formula & space group & system & method & remark & result \\
\hline
HfSiO4 & I41/amd & Ni on Hf's site & DD-RSH-CAM & this method missed its lab check on levels & ZPL of the conduction-band-to-defect transition (initial charge state -1) 6.59 eV; reorganization energy for electron capture by the q = -1 defect 1.61 eV; average phonon energy for electron capture in charge state -1 75 meV; Huang–Rhys factor S (lower bound, electron capture, q = -1) 21.4; classical energy barrier to non-radiative electron capture by the defect in charge state -1 3.86 eV; luminescence band maximum for radiative capture of an electron by the defect with charge -1 4.99 eV \\
hydroxylated (101) face of α-cristobalite SiO2 with 4.9 OH nm⁻² present as single silanols & - & band of the Si-O stretch of OH bonded to Si (mixed with the bend of OH bonded to Si; motion of the slab's own bonds; the lower in wavenumber of 2 such; 2 modes per cell) at the reacting site before the step O-SiMe3* + SiH2(NEt2)2 → O-SiH2(NEt2)* + SiMe3(NEt2) (earlier: SiMe3(NMe2) binds at O-H and loses NMe2 as HNMe2), 1.6 nm² surface cell & rev-vdW-DF2 & - & mean bond distance of the stretching bonds 1.645 Å \\
the first intermediate in the aqueous cleavage of the Si-N bond of Si(NHSiH3)2F-NHSiH3 (a cluster model of silicon nitride) by water (helped by acetic acid) & - & 3 further explicit waters, etchant at 1 mol/L, associative path; at this point: adduct & B3LYP-D4/C-PCM & - & distance between the central Si and the leaving N 1.749 Å; Si-O bond length (entering group) 1.930 Å; angle between the newly formed bond and the leaving-group bond 90 ° \\
transition-state structure for F diffusing into CoSi(100) (Co/Si termination) & - & 1.3 × 10¹⁴ F atoms/cm², between the preferred subsurface site in the top 2.15 Å and the preferred site 2.15–4.3 Å deep & rev-vdW-DF2 & the saddle leads to a state with a displaced host atom & Δr_max (host atoms) 0.96 Å; host-lattice strain energy 2.46 eV \\
the reaction Rh(CH2CHCH)* → Rh* + CH2CHCH* on Al/Rh-terminated RhAl(110) precovered with 11.9 Al per nm² & - & 1.01 nm² cell & optB88-vdW//rev-vdW-DF2 & the same calculation in rev-vdW-DF2 missed its lab check on clean surfaces' barriers; the saddle has no imaginary mode on a rigid slab; the surface itself rearranges; it binds differently on the clean surface & TS energy shift, covered minus clean surface, gas-referenced -3.00 eV \\
perovskite SrZrO3 with 1 Si for Zr in 8 formula units & - & stress-free, space group R-3, pseudocubic axes a ≤ b ≤ c & DFT-LDA & not checked against measurements & lattice constant a 4.004 Å; length of lattice vector b 4.004 Å; cell length c 4.004 Å; cell volume per formula unit 64.17 Å^3; average bond angle at anions shared by neighboring octahedra 159.2 °; maximum lattice angle deviation from 90° 0.1 ° \\
barium and niobium co-doped HfO2, antipolar orthorhombic phase (Pbca), at 6.25% and 12.5% of cation sites, respectively & - & fully relaxed, single Hf26Nb4Ba2O64 SQS & r2SCAN+rVV10 & - & effective coordination number (ECN) of O 3.2; average bond length of O 2.121 Å \\
non-crystalline In–Ga–Zn oxide with [In]:[Ga]:[Zn] = 2:1:2 & - & O atom (of a hydroxyl; neighbours Zn at 1.94 Å (which has 4 O), In at 2.06 Å (5 O); H at 0.987 Å; 0.99 Å from the defect) at interstitial H (charge +1; as a hydroxyl; nearest metals Zn at 2.5 Å, In at 2.7 Å, Zn at 2.7 Å, In at 2.8 Å and In at 3.5 Å) & r2SCAN ΔSCF & a learned potential made the glass; includes a lasting rearrangement of the glass; without the cell's charged background, about 0.2 eV higher per unit of positive charge & O 1s core-level binding energy shift relative to the O average in the defect-free film 1.49 eV \\